Relaxed structures from a DFT study of an adlayer of atomic O on Al/Ru-terminated RuAl(110)

They can include metastable forms and reference structures, such as a clean host or a free molecule. Learned potentials proposed many of the starting structures, and made any amorphous part.

A slab (Al32O10Ru32), relaxed in rev-vdW-DF2 with the first 32 atoms held:
74
Lattice="10.3674 0 0 -3.4558 9.7744 0 0 0 22.5" pbc="T T F"
Ru 0.864 1.222 6
Al 3.456 1.222 6
Ru 6.048 1.222 6
Al 8.639 1.222 6
Al 0 3.665 6
Ru 2.592 3.665 6
Al 5.184 3.665 6
Ru 7.776 3.665 6
Ru -0.864 6.109 6
Al 1.728 6.109 6
Ru 4.32 6.109 6
Al 6.912 6.109 6
Al -1.728 8.553 6
Ru 0.864 8.553 6
Al 3.456 8.553 6
Ru 6.048 8.553 6
Al 0 0 8.116
Ru 2.592 0 8.116
Al 5.184 0 8.116
Ru 7.776 0 8.116
Ru -0.864 2.444 8.116
Al 1.728 2.444 8.116
Ru 4.32 2.444 8.116
Al 6.912 2.444 8.116
Al -1.728 4.887 8.116
Ru 0.864 4.887 8.116
Al 3.456 4.887 8.116
Ru 6.048 4.887 8.116
Ru -2.592 7.331 8.116
Al 0 7.331 8.116
Ru 2.592 7.331 8.116
Al 5.184 7.331 8.116
Al 3.516 1.155 10.107
Al 8.704 1.167 10.088
Al 0.094 3.631 10.085
Al 5.267 3.63 10.107
Al 1.79 6.032 10.085
Al 6.945 6.06 10.103
Al -1.67 8.536 10.104
Al 3.53 8.509 10.088
Ru 0.882 1.22 10.333
Ru 4.327 6.091 10.333
Ru 6.057 8.547 10.322
Ru 6.09 1.191 10.386
Ru 2.65 3.625 10.387
Ru 7.846 3.649 10.433
Ru -0.843 6.094 10.421
Ru 0.904 8.493 10.433
Ru 7.663 0.08 12.113
Ru 9.37 2.551 12.067
Ru 0.715 4.993 12.069
Ru 2.446 7.42 12.067
Ru 7.663 7.41 12.066
Ru 2.521 0.082 12.154
Ru 4.229 2.508 12.178
Ru 5.946 4.927 12.154
Al 10.268 0.094 12.669
Al 1.587 2.585 12.728
Al 3.276 4.973 12.728
Al 5.062 7.393 12.669
Al 8.473 4.965 12.901
Al -0.13 7.462 12.901
O 3.977 0.909 13.381
Al 7.122 2.327 13.412
O 5.653 3.279 13.381
Al 1.908 9.615 13.411
O 6.317 8.362 13.528
O 1.065 1.106 13.573
O -0.559 5.893 13.633
O 4.496 5.959 13.573
O 2.162 3.969 13.671
O 8.478 3.379 13.801
O 1.367 7.986 13.801
O 6.807 0.685 13.993

A slab (Al32O10Ru32), relaxed in rev-vdW-DF2 with the first 32 atoms held:
74
Lattice="10.3674 0 0 -3.4558 9.7744 0 0 0 22.5" pbc="T T F"
Ru 0.864 1.222 6
Al 3.456 1.222 6
Ru 6.048 1.222 6
Al 8.639 1.222 6
Al 0 3.665 6
Ru 2.592 3.665 6
Al 5.184 3.665 6
Ru 7.776 3.665 6
Ru -0.864 6.109 6
Al 1.728 6.109 6
Ru 4.32 6.109 6
Al 6.912 6.109 6
Al -1.728 8.553 6
Ru 0.864 8.553 6
Al 3.456 8.553 6
Ru 6.048 8.553 6
Al 0 0 8.116
Ru 2.592 0 8.116
Al 5.184 0 8.116
Ru 7.776 0 8.116
Ru -0.864 2.444 8.116
Al 1.728 2.444 8.116
Ru 4.32 2.444 8.116
Al 6.912 2.444 8.116
Al -1.728 4.887 8.116
Ru 0.864 4.887 8.116
Al 3.456 4.887 8.116
Ru 6.048 4.887 8.116
Ru -2.592 7.331 8.116
Al 0 7.331 8.116
Ru 2.592 7.331 8.116
Al 5.184 7.331 8.116
Al 3.477 1.295 10.094
Al 8.681 1.279 10.09
Al 5.096 3.628 10.095
Al -0.042 3.661 10.086
Al 1.805 6.106 10.093
Al 6.881 6.175 10.11
Al 3.393 8.491 10.098
Al -1.864 8.615 10.113
Ru 0.885 1.245 10.309
Ru 2.548 3.674 10.325
Ru 4.348 6.094 10.308
Ru 6.105 1.19 10.41
Ru 5.966 8.591 10.367
Ru 7.731 3.719 10.483
Ru -0.789 6.194 10.483
Ru 0.739 8.496 10.506
Ru 7.702 0.047 12.044
Ru 0.789 4.933 12.031
Ru 2.883 0.027 12.103
Ru -0.82 2.424 12.109
Ru 6.096 4.603 12.105
Ru -2.444 7.228 12.099
Ru 2.611 7.302 12.127
Ru 4.358 2.412 12.315
Al 5.307 7.203 12.623
Al -3.33 9.686 12.613
Al 1.749 2.514 12.666
Al 3.39 4.843 12.652
Al 8.608 4.752 12.966
Al 0.105 7.382 13.005
O 4.141 0.776 13.493
O 0.694 1.346 13.505
Al 7.323 2.217 13.55
O 5.824 3.17 13.498
O 4.093 6.242 13.512
O 6.416 8.279 13.528
O 2.054 4.046 13.566
Al 2.077 9.451 13.574
O -1.041 6.209 13.671
O 6.991 0.553 14.035
O 8.63 3.287 13.976
O 1.489 7.87 14.006

A slab (Al32O10Ru32), relaxed in rev-vdW-DF2 with the first 32 atoms held:
74
Lattice="10.3674 0 0 -3.4558 9.7744 0 0 0 22.5" pbc="T T F"
Ru 0.864 1.222 6
Al 3.456 1.222 6
Ru 6.048 1.222 6
Al 8.639 1.222 6
Al 0 3.665 6
Ru 2.592 3.665 6
Al 5.184 3.665 6
Ru 7.776 3.665 6
Ru -0.864 6.109 6
Al 1.728 6.109 6
Ru 4.32 6.109 6
Al 6.912 6.109 6
Al -1.728 8.553 6
Ru 0.864 8.553 6
Al 3.456 8.553 6
Ru 6.048 8.553 6
Al 0 0 8.116
Ru 2.592 0 8.116
Al 5.184 0 8.116
Ru 7.776 0 8.116
Ru -0.864 2.444 8.116
Al 1.728 2.444 8.116
Ru 4.32 2.444 8.116
Al 6.912 2.444 8.116
Al -1.728 4.887 8.116
Ru 0.864 4.887 8.116
Al 3.456 4.887 8.116
Ru 6.048 4.887 8.116
Ru -2.592 7.331 8.116
Al 0 7.331 8.116
Ru 2.592 7.331 8.116
Al 5.184 7.331 8.116
Al 5.188 3.756 10.024
Al -1.741 8.573 10.018
Al 8.626 1.177 10.107
Al 0.017 3.738 10.079
Al 1.753 6.031 10.121
Al 6.856 6.049 10.113
Al 3.501 8.547 10.088
Al 3.428 1.19 10.151
Ru 4.296 6.13 10.34
Ru 0.845 1.252 10.398
Ru 5.997 1.283 10.408
Ru 2.621 3.605 10.378
Ru 7.823 3.624 10.385
Ru 0.834 8.533 10.434
Ru 6.056 8.528 10.356
Ru -0.922 6.169 10.542
Ru -0.718 2.445 12.028
Ru 7.582 0.065 12.082
Ru 4.728 2.67 12.128
Ru 0.831 4.902 12.147
Ru -2.472 7.184 12.126
Ru 2.397 7.483 12.071
Ru 5.949 4.851 12.25
Ru -1.297 9.53 12.194
Al 4.988 7.454 12.631
Al 3.326 5.004 12.655
Al 6.607 9.714 12.73
Al 1.997 2.388 12.834
Al 7.226 2.554 12.806
Al 4.927 0.108 12.935
O 3.473 1.238 13.082
Al -0.018 7.286 13.062
O 0.871 1.099 13.446
Al -1.481 4.766 13.432
O 7.392 5.74 13.418
O 6.165 1.278 13.489
O 4.549 5.977 13.536
O 2.285 3.928 13.639
O 1.279 8.315 13.738
O 5.467 8.798 13.699
O 8.544 3.108 13.866
O -0.147 5.761 13.96

A slab (Al32O10Ru32), relaxed in rev-vdW-DF2 with the first 32 atoms held:
74
Lattice="10.3674 0 0 -3.4558 9.7744 0 0 0 22.5" pbc="T T F"
Ru 0.864 1.222 6
Al 3.456 1.222 6
Ru 6.048 1.222 6
Al 8.639 1.222 6
Al 0 3.665 6
Ru 2.592 3.665 6
Al 5.184 3.665 6
Ru 7.776 3.665 6
Ru -0.864 6.109 6
Al 1.728 6.109 6
Ru 4.32 6.109 6
Al 6.912 6.109 6
Al -1.728 8.553 6
Ru 0.864 8.553 6
Al 3.456 8.553 6
Ru 6.048 8.553 6
Al 0 0 8.116
Ru 2.592 0 8.116
Al 5.184 0 8.116
Ru 7.776 0 8.116
Ru -0.864 2.444 8.116
Al 1.728 2.444 8.116
Ru 4.32 2.444 8.116
Al 6.912 2.444 8.116
Al -1.728 4.887 8.116
Ru 0.864 4.887 8.116
Al 3.456 4.887 8.116
Ru 6.048 4.887 8.116
Ru -2.592 7.331 8.116
Al 0 7.331 8.116
Ru 2.592 7.331 8.116
Al 5.184 7.331 8.116
Al 3.532 1.168 10.138
Al 8.734 1.155 10.084
Al 0.068 3.617 10.088
Al 5.251 3.618 10.084
Al 1.822 6.042 10.084
Al 6.988 6.055 10.138
Al -1.661 8.505 10.084
Al 3.525 8.504 10.089
Ru 0.902 1.213 10.331
Ru 2.612 3.632 10.331
Ru 4.358 6.1 10.331
Ru 6.069 8.52 10.331
Ru 6.098 1.205 10.422
Ru 7.808 3.623 10.423
Ru -0.813 6.093 10.422
Ru 0.896 8.511 10.422
Ru 7.624 0.116 12.081
Ru 9.343 2.547 12.081
Ru 0.713 5.003 12.081
Ru 2.432 7.435 12.081
Ru 2.398 0.026 12.153
Ru 4.23 2.617 12.153
Ru 5.855 4.914 12.153
Ru 7.687 7.504 12.153
Al 10.189 0.126 12.669
Al 1.535 2.58 12.686
Al 3.278 5.014 12.669
Al 4.991 7.467 12.686
Al 6.792 2.528 12.942
Al -0.12 7.415 12.943
O 3.823 0.962 13.289
Al -1.662 4.841 13.252
O 7.28 5.849 13.29
Al 1.792 9.729 13.25
O 1.005 1.117 13.564
O 2.737 3.567 13.564
O 4.462 6.004 13.564
O 6.193 8.454 13.564
O 6.637 0.919 13.768
O 8.257 3.209 13.769
O -0.273 5.806 13.769
O 1.345 8.098 13.768

A slab (Al32O12Ru32), relaxed in rev-vdW-DF2 with the first 32 atoms held:
76
Lattice="10.3674 0 0 -3.4558 9.7744 0 0 0 22.5" pbc="T T F"
Ru 0.864 1.222 6
Al 3.456 1.222 6
Ru 6.048 1.222 6
Al 8.639 1.222 6
Al 0 3.665 6
Ru 2.592 3.665 6
Al 5.184 3.665 6
Ru 7.776 3.665 6
Ru -0.864 6.109 6
Al 1.728 6.109 6
Ru 4.32 6.109 6
Al 6.912 6.109 6
Al -1.728 8.553 6
Ru 0.864 8.553 6
Al 3.456 8.553 6
Ru 6.048 8.553 6
Al 0 0 8.116
Ru 2.592 0 8.116
Al 5.184 0 8.116
Ru 7.776 0 8.116
Ru -0.864 2.444 8.116
Al 1.728 2.444 8.116
Ru 4.32 2.444 8.116
Al 6.912 2.444 8.116
Al -1.728 4.887 8.116
Ru 0.864 4.887 8.116
Al 3.456 4.887 8.116
Ru 6.048 4.887 8.116
Ru -2.592 7.331 8.116
Al 0 7.331 8.116
Ru 2.592 7.331 8.116
Al 5.184 7.331 8.116
Al 5.177 3.789 10.039
Al -1.847 8.518 10.039
Al 8.61 1.197 10.103
Al 3.366 1.285 10.128
Al -0.009 3.672 10.068
Al 1.742 6.143 10.102
Al 6.908 6.112 10.099
Al 3.488 8.53 10.091
Ru 4.321 6.14 10.318
Ru 6.019 8.541 10.317
Ru 0.853 1.23 10.372
Ru 2.581 3.673 10.37
Ru 5.948 1.2 10.524
Ru 7.814 3.656 10.465
Ru -0.842 6.077 10.466
Ru 0.852 8.653 10.523
Ru 7.657 0.032 12.096
Ru -0.784 2.404 12.055
Ru 4.789 2.618 12.073
Ru 0.926 4.826 12.057
Ru 2.521 7.432 12.094
Ru -0.872 9.273 12.073
Ru 6.171 4.891 12.257
Ru 7.814 7.213 12.257
Al 3.497 4.989 12.629
Al 5.138 7.363 12.628
Al 6.831 9.701 12.63
Al 2.186 2.118 12.891
Al 5.157 0.021 13.326
O 3.674 1.067 13.276
Al -1.323 4.601 13.427
O 0.764 1.247 13.467
Al 7.285 2.223 13.524
O 5.915 3.364 13.542
O 2.536 3.749 13.465
O 7.587 5.631 13.469
Al 0.331 7.051 13.522
O -1.201 7.965 13.543
O 3.952 6.417 13.566
O 5.635 8.796 13.566
O 6.633 0.689 13.984
O 8.748 2.993 14.045
O 0.094 5.415 14.047
O 1.56 8.179 13.979

A slab (Al32O12Ru32), relaxed in rev-vdW-DF2 with the first 32 atoms held:
76
Lattice="10.3674 0 0 -3.4558 9.7744 0 0 0 22.5" pbc="T T F"
Ru 0.864 1.222 6
Al 3.456 1.222 6
Ru 6.048 1.222 6
Al 8.639 1.222 6
Al 0 3.665 6
Ru 2.592 3.665 6
Al 5.184 3.665 6
Ru 7.776 3.665 6
Ru -0.864 6.109 6
Al 1.728 6.109 6
Ru 4.32 6.109 6
Al 6.912 6.109 6
Al -1.728 8.553 6
Ru 0.864 8.553 6
Al 3.456 8.553 6
Ru 6.048 8.553 6
Al 0 0 8.116
Ru 2.592 0 8.116
Al 5.184 0 8.116
Ru 7.776 0 8.116
Ru -0.864 2.444 8.116
Al 1.728 2.444 8.116
Ru 4.32 2.444 8.116
Al 6.912 2.444 8.116
Al -1.728 4.887 8.116
Ru 0.864 4.887 8.116
Al 3.456 4.887 8.116
Ru 6.048 4.887 8.116
Ru -2.592 7.331 8.116
Al 0 7.331 8.116
Ru 2.592 7.331 8.116
Al 5.184 7.331 8.116
Al 3.526 1.203 10.095
Al 8.731 1.202 10.077
Al 0.049 3.586 10.077
Al 5.224 3.606 10.095
Al 1.819 6.089 10.077
Al 6.981 6.091 10.095
Al -1.687 8.493 10.095
Al 3.505 8.473 10.077
Ru 0.909 1.19 10.345
Ru 2.598 3.661 10.342
Ru 4.365 6.077 10.345
Ru 6.053 8.549 10.342
Ru 6.124 1.168 10.447
Ru -0.788 6.055 10.447
Ru 7.802 3.647 10.47
Ru 0.891 8.533 10.471
Ru 7.649 0.089 12.044
Ru 0.737 4.977 12.044
Ru 9.463 2.472 12.098
Ru 2.552 7.359 12.098
Ru 2.544 0.034 12.15
Ru 4.249 2.493 12.163
Ru 6.001 4.92 12.151
Ru 7.705 7.381 12.163
Al 10.26 0.048 12.688
Al 1.647 2.529 12.688
Al 3.349 4.935 12.688
Al 5.103 7.416 12.688
O 3.975 0.833 13.356
Al 7.155 2.295 13.391
O 5.724 3.305 13.355
Al -1.507 4.707 13.39
O 7.431 5.72 13.355
Al 0.243 7.183 13.39
O -1.188 8.193 13.356
Al 1.948 9.594 13.39
O 0.65 1.373 13.582
O 2.76 3.546 13.614
O 4.107 6.259 13.582
O 6.216 8.434 13.614
O 6.849 0.654 13.941
O -0.062 5.542 13.941
O 8.566 3.107 14.011
O 1.654 7.994 14.011

A slab (Al32O13Ru32), relaxed in rev-vdW-DF2 with the first 32 atoms held:
77
Lattice="10.3674 0 0 -3.4558 9.7744 0 0 0 22.5" pbc="T T F"
Ru 0.864 1.222 6
Al 3.456 1.222 6
Ru 6.048 1.222 6
Al 8.639 1.222 6
Al 0 3.665 6
Ru 2.592 3.665 6
Al 5.184 3.665 6
Ru 7.776 3.665 6
Ru -0.864 6.109 6
Al 1.728 6.109 6
Ru 4.32 6.109 6
Al 6.912 6.109 6
Al -1.728 8.553 6
Ru 0.864 8.553 6
Al 3.456 8.553 6
Ru 6.048 8.553 6
Al 0 0 8.116
Ru 2.592 0 8.116
Al 5.184 0 8.116
Ru 7.776 0 8.116
Ru -0.864 2.444 8.116
Al 1.728 2.444 8.116
Ru 4.32 2.444 8.116
Al 6.912 2.444 8.116
Al -1.728 4.887 8.116
Ru 0.864 4.887 8.116
Al 3.456 4.887 8.116
Ru 6.048 4.887 8.116
Ru -2.592 7.331 8.116
Al 0 7.331 8.116
Ru 2.592 7.331 8.116
Al 5.184 7.331 8.116
Al 8.646 1.334 10.049
Al 1.625 6.065 10.049
Al 3.541 1.161 10.081
Al -0.039 3.693 10.091
Al 5.215 3.683 10.096
Al 6.942 6.088 10.146
Al -1.735 8.517 10.096
Al 3.334 8.638 10.157
Ru 6.065 1.257 10.31
Ru 7.771 3.692 10.306
Ru -0.89 6.105 10.307
Ru 0.836 8.524 10.31
Ru 0.94 1.242 10.452
Ru 2.598 3.586 10.451
Ru 4.3 6.236 10.534
Ru 5.92 8.53 10.533
Ru 2.453 0.074 12.134
Ru 8.244 0.208 12.102
Ru 4.204 2.548 12.134
Ru 5.929 4.912 12.122
Ru 2.551 6.821 12.102
Ru 7.714 7.435 12.123
Ru -0.666 2.443 12.251
Ru 0.929 4.701 12.251
Al 6.936 2.545 12.581
Al 8.62 4.901 12.591
Al -0.087 7.273 12.583
O 4.142 0.735 12.947
Al 2.193 9.445 13.055
O 3.785 8.32 13.155
Al 5.243 7.289 13.288
O 9.402 0.954 13.549
O 6.694 1.051 13.48
O 0.735 3.145 13.515
O 7.412 3.98 13.523
O 2.234 5.479 13.549
O -1.282 6.347 13.524
O 1.242 7.999 13.481
Al 3.785 4.648 13.664
Al -3.121 9.544 13.666
Al 2.156 2.14 13.836
O 5.059 5.724 14.047
O 6.656 7.984 14.048
O 1.781 0.51 14.275
O 3.569 3.038 14.273

A slab (Al32O13Ru32), relaxed in rev-vdW-DF2 with the first 32 atoms held:
77
Lattice="10.3674 0 0 -3.4558 9.7744 0 0 0 22.5" pbc="T T F"
Ru 0.864 1.222 6
Al 3.456 1.222 6
Ru 6.048 1.222 6
Al 8.639 1.222 6
Al 0 3.665 6
Ru 2.592 3.665 6
Al 5.184 3.665 6
Ru 7.776 3.665 6
Ru -0.864 6.109 6
Al 1.728 6.109 6
Ru 4.32 6.109 6
Al 6.912 6.109 6
Al -1.728 8.553 6
Ru 0.864 8.553 6
Al 3.456 8.553 6
Ru 6.048 8.553 6
Al 0 0 8.116
Ru 2.592 0 8.116
Al 5.184 0 8.116
Ru 7.776 0 8.116
Ru -0.864 2.444 8.116
Al 1.728 2.444 8.116
Ru 4.32 2.444 8.116
Al 6.912 2.444 8.116
Al -1.728 4.887 8.116
Ru 0.864 4.887 8.116
Al 3.456 4.887 8.116
Ru 6.048 4.887 8.116
Ru -2.592 7.331 8.116
Al 0 7.331 8.116
Ru 2.592 7.331 8.116
Al 5.184 7.331 8.116
Al 5.183 3.654 10.028
Al 0.204 3.693 10.09
Al -1.81 8.621 10.106
Al 8.62 1.121 10.193
Al 3.423 1.212 10.18
Ru 6.052 1.163 10.247
Ru -0.807 6.134 10.205
Al 1.844 6.109 10.181
Al 6.943 6.101 10.188
Al 3.489 8.494 10.176
Ru 0.832 8.556 10.208
Ru 0.814 1.267 10.384
Ru 7.765 3.616 10.378
Ru 2.688 3.654 10.367
Ru 4.402 6.061 10.367
Ru 6.022 8.518 10.424
Ru 9.245 3.14 12.018
Ru 5.349 2.378 12.191
Ru 5.789 4.632 12.229
Ru -1.827 7.21 12.191
Ru 0.268 5.301 12.251
Ru 1.92 8.201 12.312
Ru -0.639 9.155 12.316
Ru 3.694 9.701 12.546
Al 9.999 0.354 12.77
Al 2.369 2.214 12.764
Al 5.638 7.258 12.811
Al 2.803 5.531 12.901
O 1.306 0.826 13.214
O 2.179 3.909 13.185
O 8.769 1.611 13.324
O 4.454 5.987 13.317
O 7.058 6.13 13.281
O 3.933 1.546 13.462
O -0.852 4.325 13.538
O 5.565 8.838 13.56
O 1.444 6.587 13.653
Al 7.25 2.253 14.104
Al 4.834 0.206 14.284
Al 8.182 5.194 14.438
O 6.491 0.732 14.578
Al 0.037 7.384 14.568
O 7.258 3.781 14.874
O -1.229 6.421 15.201
O 0.58 8.85 15.29

A slab (Al32O13Ru32), relaxed in rev-vdW-DF2 with the first 32 atoms held:
77
Lattice="10.3674 0 0 -3.4558 9.7744 0 0 0 22.5" pbc="T T F"
Ru 0.864 1.222 6
Al 3.456 1.222 6
Ru 6.048 1.222 6
Al 8.639 1.222 6
Al 0 3.665 6
Ru 2.592 3.665 6
Al 5.184 3.665 6
Ru 7.776 3.665 6
Ru -0.864 6.109 6
Al 1.728 6.109 6
Ru 4.32 6.109 6
Al 6.912 6.109 6
Al -1.728 8.553 6
Ru 0.864 8.553 6
Al 3.456 8.553 6
Ru 6.048 8.553 6
Al 0 0 8.116
Ru 2.592 0 8.116
Al 5.184 0 8.116
Ru 7.776 0 8.116
Ru -0.864 2.444 8.116
Al 1.728 2.444 8.116
Ru 4.32 2.444 8.116
Al 6.912 2.444 8.116
Al -1.728 4.887 8.116
Ru 0.864 4.887 8.116
Al 3.456 4.887 8.116
Ru 6.048 4.887 8.116
Ru -2.592 7.331 8.116
Al 0 7.331 8.116
Ru 2.592 7.331 8.116
Al 5.184 7.331 8.116
Al 8.542 1.15 10.03
Al 1.763 6.225 10.03
Al 3.52 1.176 10.125
Al -0.1 3.736 10.11
Al 5.187 3.671 10.107
Al 7.086 5.986 10.146
Al -1.732 8.547 10.107
Al 3.323 8.647 10.092
Ru 6.013 1.253 10.336
Ru 7.782 3.604 10.344
Ru -0.804 6.123 10.344
Ru 0.824 8.574 10.336
Ru 0.879 1.346 10.418
Ru 2.48 3.609 10.417
Ru 4.517 6.297 10.584
Ru 5.936 8.305 10.582
Ru 9.524 1.969 12.022
Ru 1.318 5.026 12.022
Ru 6.017 4.844 12.145
Ru -2.563 7.374 12.145
Ru 2.291 0.143 12.167
Ru 4.085 2.679 12.166
Ru 2.728 7.302 12.214
Ru 4.393 9.655 12.213
Al 6.821 2.42 12.618
Al -0.009 7.425 12.619
Al -1.344 4.617 12.805
Al 1.79 9.731 12.894
O 3.815 0.967 13.063
O 0.121 3.58 13.315
O 7.554 3.839 13.432
O -1.102 6.261 13.432
O 9.146 0.727 13.506
O 2.363 5.797 13.505
Al 5.539 7.08 13.462
O 4.089 8.105 13.487
O 6.474 1 13.608
Al 1.561 2.562 13.611
O 1.215 8.225 13.608
Al 3.771 4.751 13.663
Al -3.222 9.523 13.665
O 1.423 0.913 14.131
O 3.069 3.242 14.13
O 5.227 5.507 14.166
O 6.917 7.897 14.168

A slab (Al32O13Ru32), relaxed in rev-vdW-DF2 with the first 32 atoms held:
77
Lattice="10.3674 0 0 -3.4558 9.7744 0 0 0 22.5" pbc="T T F"
Ru 0.864 1.222 6
Al 3.456 1.222 6
Ru 6.048 1.222 6
Al 8.639 1.222 6
Al 0 3.665 6
Ru 2.592 3.665 6
Al 5.184 3.665 6
Ru 7.776 3.665 6
Ru -0.864 6.109 6
Al 1.728 6.109 6
Ru 4.32 6.109 6
Al 6.912 6.109 6
Al -1.728 8.553 6
Ru 0.864 8.553 6
Al 3.456 8.553 6
Ru 6.048 8.553 6
Al 0 0 8.116
Ru 2.592 0 8.116
Al 5.184 0 8.116
Ru 7.776 0 8.116
Ru -0.864 2.444 8.116
Al 1.728 2.444 8.116
Ru 4.32 2.444 8.116
Al 6.912 2.444 8.116
Al -1.728 4.887 8.116
Ru 0.864 4.887 8.116
Al 3.456 4.887 8.116
Ru 6.048 4.887 8.116
Ru -2.592 7.331 8.116
Al 0 7.331 8.116
Ru 2.592 7.331 8.116
Al 5.184 7.331 8.116
Al 8.543 1.15 10.029
Al 1.764 6.224 10.029
Al 3.523 1.174 10.125
Al -0.1 3.736 10.109
Al 5.188 3.671 10.107
Al 7.085 5.986 10.146
Al -1.731 8.546 10.107
Al 3.324 8.646 10.091
Ru 6.016 1.252 10.336
Ru 7.783 3.605 10.343
Ru -0.804 6.122 10.343
Ru 0.824 8.572 10.336
Ru 0.88 1.346 10.419
Ru 2.481 3.609 10.419
Ru 4.518 6.297 10.588
Ru 5.937 8.305 10.588
Ru 9.525 1.969 12.021
Ru 1.318 5.026 12.021
Ru 6.016 4.847 12.146
Ru -2.566 7.374 12.146
Ru 2.293 0.144 12.166
Ru 4.084 2.677 12.166
Ru 2.729 7.302 12.215
Ru 4.393 9.654 12.214
Al 6.82 2.423 12.617
Al -0.011 7.426 12.617
Al -1.346 4.618 12.803
Al 1.79 9.731 12.891
O 3.816 0.967 13.064
O 0.118 3.582 13.316
O 7.551 3.842 13.432
O -1.105 6.262 13.432
O 9.144 0.731 13.507
O 2.358 5.797 13.507
Al 5.537 7.081 13.471
O 4.087 8.106 13.491
O 6.472 1.002 13.606
Al 1.558 2.564 13.607
O 1.212 8.226 13.607
Al 3.769 4.752 13.662
Al -3.224 9.524 13.663
O 1.423 0.913 14.124
O 3.069 3.241 14.124
O 5.225 5.507 14.171
O 6.917 7.9 14.171

A slab (Al32O14Ru32), relaxed in rev-vdW-DF2 with the first 32 atoms held:
78
Lattice="10.3674 0 0 -3.4558 9.7744 0 0 0 22.5" pbc="T T F"
Ru 0.864 1.222 6
Al 3.456 1.222 6
Ru 6.048 1.222 6
Al 8.639 1.222 6
Al 0 3.665 6
Ru 2.592 3.665 6
Al 5.184 3.665 6
Ru 7.776 3.665 6
Ru -0.864 6.109 6
Al 1.728 6.109 6
Ru 4.32 6.109 6
Al 6.912 6.109 6
Al -1.728 8.553 6
Ru 0.864 8.553 6
Al 3.456 8.553 6
Ru 6.048 8.553 6
Al 0 0 8.116
Ru 2.592 0 8.116
Al 5.184 0 8.116
Ru 7.776 0 8.116
Ru -0.864 2.444 8.116
Al 1.728 2.444 8.116
Ru 4.32 2.444 8.116
Al 6.912 2.444 8.116
Al -1.728 4.887 8.116
Ru 0.864 4.887 8.116
Al 3.456 4.887 8.116
Ru 6.048 4.887 8.116
Ru -2.592 7.331 8.116
Al 0 7.331 8.116
Ru 2.592 7.331 8.116
Al 5.184 7.331 8.116
Al 3.59 1.127 10.086
Al 8.751 1.143 10.072
Al 0.039 3.638 10.078
Al 5.257 3.614 10.062
Al 1.84 6.03 10.072
Al 7.045 6.014 10.086
Al -1.655 8.501 10.062
Al 3.495 8.525 10.078
Ru 0.966 1.229 10.419
Ru 6.112 1.223 10.402
Ru 2.619 3.566 10.421
Ru 7.796 3.604 10.402
Ru -0.8 6.11 10.402
Ru 4.422 6.116 10.419
Ru 0.884 8.491 10.402
Ru 6.075 8.453 10.421
Ru 2.403 0.042 12.11
Ru 7.715 0.05 12.111
Ru 9.436 2.485 12.111
Ru 4.216 2.608 12.109
Ru 0.803 4.937 12.111
Ru 5.858 4.929 12.109
Ru 2.525 7.372 12.111
Ru 7.672 7.496 12.109
Al 6.837 2.497 12.918
Al -0.074 7.385 12.918
O 3.984 0.848 13.033
O 7.439 5.736 13.032
O 9.219 0.813 13.223
O 2.307 5.699 13.223
O 0.577 3.258 13.315
Al -1.533 4.75 13.346
O 4.033 8.145 13.315
Al 1.924 9.637 13.346
Al 3.692 4.72 13.499
Al -3.219 9.608 13.498
Al 1.986 2.261 13.586
Al 5.442 7.148 13.586
O 6.597 0.988 13.819
O 8.18 3.226 13.819
O -0.315 5.876 13.818
O 1.269 8.113 13.819
O 1.616 0.657 14.13
O 3.375 3.144 14.129
O 5.072 5.545 14.13
O 6.831 8.032 14.129

A slab (Al32O14Ru32), relaxed in rev-vdW-DF2 with the first 32 atoms held:
78
Lattice="10.3674 0 0 -3.4558 9.7744 0 0 0 22.5" pbc="T T F"
Ru 0.864 1.222 6
Al 3.456 1.222 6
Ru 6.048 1.222 6
Al 8.639 1.222 6
Al 0 3.665 6
Ru 2.592 3.665 6
Al 5.184 3.665 6
Ru 7.776 3.665 6
Ru -0.864 6.109 6
Al 1.728 6.109 6
Ru 4.32 6.109 6
Al 6.912 6.109 6
Al -1.728 8.553 6
Ru 0.864 8.553 6
Al 3.456 8.553 6
Ru 6.048 8.553 6
Al 0 0 8.116
Ru 2.592 0 8.116
Al 5.184 0 8.116
Ru 7.776 0 8.116
Ru -0.864 2.444 8.116
Al 1.728 2.444 8.116
Ru 4.32 2.444 8.116
Al 6.912 2.444 8.116
Al -1.728 4.887 8.116
Ru 0.864 4.887 8.116
Al 3.456 4.887 8.116
Ru 6.048 4.887 8.116
Ru -2.592 7.331 8.116
Al 0 7.331 8.116
Ru 2.592 7.331 8.116
Al 5.184 7.331 8.116
Al 6.767 6.188 10
Al 8.629 1.225 10.1
Al 3.316 1.361 10.109
Al 0.038 3.63 10.088
Al 5.155 3.624 10.11
Al 1.667 6.094 10.051
Al -1.688 8.619 10.099
Al 3.618 8.495 10.158
Ru 0.835 1.229 10.331
Ru 4.257 6.041 10.318
Ru 5.96 1.09 10.396
Ru -0.965 6.04 10.417
Ru 6.119 8.566 10.411
Ru 2.59 3.763 10.502
Ru 7.799 3.767 10.47
Ru 1.006 8.69 10.475
Ru 6.327 4.856 12.03
Ru -2.444 7.073 12
Ru 2.178 7.308 12.074
Ru -0.578 9.715 12.149
Ru 7.777 0.222 12.225
Ru 4.482 2.266 12.18
Ru 9.346 2.585 12.174
Ru 0.69 4.912 12.174
Al 4.958 7.42 12.549
Al 0.154 0.106 12.585
Al 3.41 4.847 13.1
O 2.891 1.628 13.217
O 7.769 1.913 13.214
O 6.439 6.503 13.219
O 0.725 6.607 13.221
Al 1.454 2.607 13.322
O -0.881 4.28 13.342
O -2.065 8.678 13.303
Al 1.936 9.709 13.326
O 4.983 3.97 13.392
O 3.689 6.557 13.472
O 0.181 1.475 13.743
O 2.014 4.15 13.922
Al -0.554 7.645 14.041
O 0.453 9.062 14.018
O 5.372 1.511 14.095
Al 6.441 2.878 14.079
Al 8.504 5.001 14.611
O 7.27 3.958 15.117
O -1.34 6.539 15.088
